Calculated properties

2H-silicon carbide, started as wurtzite; r²SCAN; energy relative to the P63mc (form 1) structure: 4.08 meV/atom